gaseous Ta(NH2)4, name: tetraamidotantalum | B2GP-PLYP-D3(BJ)//ωB97X-D3(BJ) (remark: not checked against measurements) | IE_v: 5.55 eV | adiabatic ionisation energy: 4.91 eV
gaseous Ru(CO)4(CNMe), name: tetracarbonyl(methyl isocyanide)ruthenium | PBE0-D3(BJ)//ωB97X-D3(BJ) (remark: not checked against measurements) | IE_v: 7.79 eV | adiabatic ionisation energy: 6.85 eV | adiabatic electron affinity EA_ad (anion fragments into a weakly bound complex): 0.64 eV | VDE (fragmented anion, loosely held together): 2.87 eV
gaseous WClBr, name: bromochlorotungsten | PBE0-D3(BJ)//ωB97X-D3(BJ) (remark: not checked against measurements; a ground state's spin is unsure) | IE_v: 8.18 eV | adiabatic ionisation energy: 7.94 eV | EA_v: 1.62 eV
gaseous RuF2(OH), name: difluoro(hydroxo)ruthenium | r2SCAN-D4//ωB97X-D3(BJ) (remark: not checked against measurements) | IE_v: 9.88 eV | adiabatic ionisation energy: 9.43 eV | EA_v: 1.94 eV
gaseous RuH(PF3)2, name: hydridobis(trifluorophosphine)ruthenium | r2SCAN-D4//ωB97X-D3(BJ) (remark: not checked against measurements) | IE_v: 7.69 eV | adiabatic ionisation energy: 7.11 eV | EA_v: 1.35 eV | EA_ad: 2.18 eV | negative-ion vertical detachment energy: 2.80 eV
gaseous MnCp(NH2), name: amido(cyclopentadienyl)manganese | ωB97M-V//ωB97X-D3(BJ) (remark: not checked against measurements) | IE_v: 7.47 eV | adiabatic ionisation energy: 7.30 eV | EA_v: 0.06 eV | EA_ad: 0.25 eV | negative-ion vertical detachment energy: 0.52 eV
gaseous AlCl2(OPh), name: dichloro(phenoxo)aluminium | ωB97M-V//ωB97X-D3(BJ) (remark: not checked against measurements) | IE_v: 8.65 eV | adiabatic ionisation energy: 8.26 eV | EA_ad: 1.15 eV | negative-ion vertical detachment energy: 2.59 eV
gaseous FeI3, name: iron triiodide | B2GP-PLYP-D3(BJ)//ωB97X-D3(BJ) (remark: not checked against measurements) | IE_v: 8.95 eV | adiabatic IP (cation undergoes rearrangement): 8.95 eV | EA_ad: 4.20 eV
gaseous MoCpCl, name: chloro(cyclopentadienyl)molybdenum | CCSD(T)//ωB97X-D3(BJ) (remark: not checked against measurements) | IE_v: 6.81 eV | adiabatic ionisation energy: 6.62 eV | EA_v: 0.96 eV | EA_ad: 1.02 eV | negative-ion vertical detachment energy: 1.00 eV
gaseous SiH3(StBu), name: (tert-butanethiolato)silane | ωB97M-V//ωB97X-D3(BJ) (remark: not checked against measurements) | IE_v: 8.91 eV | adiabatic ionisation energy: 8.63 eV
gaseous IrCp(CO)(SMe2), name: carbonyl(cyclopentadienyl)(dimethyl sulfide)iridium | r2SCAN-D4//ωB97X-D3(BJ) (remark: not checked against measurements) | IE_v: 6.50 eV | adiabatic ionisation energy: 6.33 eV
gaseous FeI(CO)2, name: dicarbonyliodoiron | r2SCAN-D4//ωB97X-D3(BJ) (remark: not checked against measurements) | IE_v: 8.26 eV | adiabatic ionisation energy: 8.10 eV | EA_ad: 2.65 eV
gaseous SiCl2(NiPr2), name: dichloro(diisopropylamido)silicon | PBE0-D3(BJ)//ωB97X-D3(BJ) (remark: not checked against measurements) | IE_v: 7.51 eV | adiabatic ionisation energy: 6.44 eV | EA_v: 1.00 eV | EA_ad: 2.18 eV | negative-ion vertical detachment energy: 3.02 eV
gaseous Se(vinyl), name: vinylselenium | r2SCAN-D4//ωB97X-D3(BJ) (remark: not checked against measurements) | IE_v: 8.62 eV | EA_v: 1.95 eV | EA_ad: 2.02 eV | negative-ion vertical detachment energy: 2.03 eV
gaseous MoH2F3, name: trifluorodihydridomolybdenum | r2SCAN-D4//ωB97X-D3(BJ) (remark: not checked against measurements) | IE_v: 9.47 eV | adiabatic IP (cation undergoes rearrangement): 8.76 eV | EA_v: 0.67 eV | EA_ad: 2.04 eV | negative-ion vertical detachment energy: 3.19 eV
gaseous SiF(OMe)2, name: fluorodimethoxosilicon | PBE0-D3(BJ)//ωB97X-D3(BJ) (remark: not checked against measurements) | IE_v: 8.47 eV | adiabatic ionisation energy: 6.99 eV | EA_v: 0.70 eV | EA_ad: 1.58 eV | negative-ion vertical detachment energy: 2.43 eV
gaseous ZnMeI, name: iodo(methyl)zinc | r2SCAN-D4//ωB97X-D3(BJ) (remark: this method's mean absolute error is over its lab check's limit) | IE_v: 9.47 eV
gaseous GeOI2, name: diiodooxogermanium | ωB97M-V//ωB97X-D3(BJ) | IE_v: 9.87 eV
gaseous CoI3, name: cobalt triiodide | CCSD(T)//ωB97X-D3(BJ) (remark: not checked against measurements) | IE_v: 8.95 eV | adiabatic IP (cation undergoes rearrangement): 8.64 eV | EA_ad: 4.26 eV
gaseous SnH2Me2, name: dihydridodimethyltin | r2SCAN-D4//ωB97X-D3(BJ) (remark: not checked against measurements) | IE_v: 9.85 eV | adiabatic ionisation energy: 8.96 eV
gaseous TeI, name: tellurium monoiodide | r2SCAN-D4//ωB97X-D3(BJ) (remark: not checked against measurements) | IE_v: 8.29 eV | adiabatic ionisation energy: 8.32 eV | EA_ad: 2.27 eV
gaseous GeCl(OMe), name: chloro(methoxo)germanium | PBE0-D3(BJ)//ωB97X-D3(BJ) (remark: not checked against measurements) | IE_v: 10.18 eV | adiabatic ionisation energy: 9.54 eV | EA_v: 0.49 eV | EA_ad: 0.85 eV | negative-ion vertical detachment energy: 1.25 eV
gaseous SiF2(NiPr2), name: (diisopropylamido)difluorosilicon | ωB97M-V//ωB97X-D3(BJ) (remark: not checked against measurements) | IE_v: 7.80 eV | adiabatic ionisation energy: 6.59 eV | EA_v: 0.89 eV | EA_ad: 1.87 eV | negative-ion vertical detachment energy: 2.66 eV
gaseous ZnMe(vinyl), name: methyl(vinyl)zinc | r2SCAN-D4//ωB97X-D3(BJ) (remark: not checked against measurements) | IE_v: 9.14 eV | adiabatic ionisation energy: 8.69 eV
gaseous WCl(OH), name: chloro(hydroxo)tungsten | PBE0-D3(BJ)//ωB97X-D3(BJ) (remark: not checked against measurements; a ground state's spin is unsure) | IE_v: 7.36 eV | adiabatic ionisation energy: 7.30 eV | EA_v: 0.70 eV | EA_ad: 1.23 eV
gaseous MoBr4, name: molybdenum tetrabromide | CCSD(T)//ωB97X-D3(BJ) (remark: not checked against measurements) | IE_v: 8.39 eV | adiabatic ionisation energy: 8.39 eV | EA_v: 2.19 eV | EA_ad: 2.91 eV | negative-ion vertical detachment energy: 3.40 eV
gaseous InH(OH), name: hydrido(hydroxo)indium | r2SCAN-D4//ωB97X-D3(BJ) (remark: not checked against measurements) | IE_v: 8.15 eV | adiabatic ionisation energy: 7.22 eV | EA_v: 1.19 eV | EA_ad: 1.62 eV | negative-ion vertical detachment energy: 1.98 eV
gaseous P(NMe2)2, name: bis(dimethylamido)phosphorus | ωB97M-V//ωB97X-D3(BJ) (remark: not checked against measurements) | IE_v: 6.04 eV | adiabatic ionisation energy: 5.43 eV | EA_ad: 0.61 eV | negative-ion vertical detachment energy: 1.06 eV
gaseous GeMe(CF3), name: methyl(trifluoromethyl)germanium | B2GP-PLYP-D3(BJ)//ωB97X-D3(BJ) (remark: not checked against measurements) | IE_v: 9.39 eV | adiabatic ionisation energy: 8.85 eV | EA_v: 1.23 eV | EA_ad: 1.37 eV | negative-ion vertical detachment energy: 1.47 eV
gaseous SiCl(OMe)2, name: chlorodimethoxosilicon | ωB97M-V//ωB97X-D3(BJ) (remark: not checked against measurements) | IE_v: 8.06 eV | adiabatic ionisation energy: 6.56 eV | EA_v: 1.05 eV | EA_ad: 2.17 eV | negative-ion vertical detachment energy: 3.05 eV
gaseous SiFBrI, name: bromofluoroiodosilyl radical | PBE0-D3(BJ)//ωB97X-D3(BJ) (remark: not checked against measurements) | IE_v: 8.84 eV | EA_v: 2.01 eV | EA_ad: 2.93 eV | negative-ion vertical detachment energy: 3.55 eV
gaseous 1,2,4,5-C6H2F4, name: 1,2,4,5-tetrafluorobenzene | ωB97M-V//ωB97X-D3(BJ) | IE_v: 9.49 eV | adiabatic ionisation energy: 9.13 eV